Q: What does HSE06+D3(BJ) give for PtPdSe4 [C2/m]?
A: The theoretical bandgap is 0.00 eV.

Task: estimate the DFT (PBEsol) result for orthorhombic MoTi [Amm2, no. 38].
Answer: volume 15.5 Å³/atom

Task: estimate the SG4 result for monoclinic ordered K0.5Na0.5GeH3 [Pm, no. 6].
Answer: directionally averaged hole effective mass (harmonic mean) 1.558 mₑ, polycrystalline shear modulus in the Voigt-Reuss-Hill approximation 8.17 GPa, isotropic Young's modulus in the Voigt–Reuss–Hill (VRH) scheme 20.23 GPa, ω_max(Γ) of the simulation cell 1721 cm-1, Poisson's ratio ν_H in the Hill approximation 0.237 and aggregate compressional wave velocity V_P 3.120 km/s

Task: estimate the DFT (r2SCAN) result for trigonal VTi4HfN6 [P3m1, no. 156].
Answer: theoretical bandgap 0.00 eV

Q: What does hybrid DFT (HSE06) give for Ag2HgSiTe4 [I-42m]?
A: The theoretical bandgap is 0.67 eV.

Q: What does HISS give for Zn2OS [Pmmn]?
A: The CBM effective mass is 0.58 mₑ.

Task: estimate the hybrid DFT (HSE06) result for orthorhombic ordered Ba0.5Sr0.5NiRuGe2 [C222, no. 21].
Answer: formation energy per atom -0.53 eV/atom

Q: What does rigid-ion Morse (force field) give for monoclinic Gd2Si2O7 [C2/m, no. 12] (under 5 GPa pressure) (remark: without LO-TO splitting)?
A: The ω_max(Γ) is 1009 cm-1.

Task: estimate the DFT (PBEsol) result for cubic SnBa3Te4 [Pm-3m, no. 221].
Answer: volume 39.7 Å³/atom

Q: What does LDA (VWN) give for tetragonal Zn2Ti3Si [P4/mmm, no. 123] (with the lattice vectors of Ti3Zn2Ga)?
A: The N(E) within ~0.2 eV of E_F is 1.006 states/eV per atom.

Q: What does DFT (r2SCAN) give for IrRh3 [I4/mmm]?
A: The electron-phonon resistivity at 300 K is 6.3 uOhm cm.

Q: What does DFT (r2SCAN) give for tetragonal Ga3Os [P4_2/mnm, no. 136] (-1.2% isotropic strain within the (001) plane)?
A: The perpendicular strain ε_⊥ along the (001) normal is 1.232 %.

Task: estimate the mBEEF result for rhombohedral ordered ZnIn0.5Al1.5O4 [R-3m, no. 166].
Answer: theoretical smallest valence-to-conduction band gap at the same k-point 3.784 eV

Task: estimate the MACE-MPA-0 (machine-learned potential) result for rhombohedral Bi2Au3KRb2 [R-3m, no. 166].
Answer: formation energy per atom -0.36 eV/atom

Q: What does TASK give for orthorhombic ordered Cd0.5Zn0.5S0.25Te0.75 [Pmm2, no. 25]?
A: The theoretical bandgap is 1.97 eV.

Q: What does DFT (LDA) give for La2PdPt [Amm2]?
A: The volume is 23.8 Å³/atom.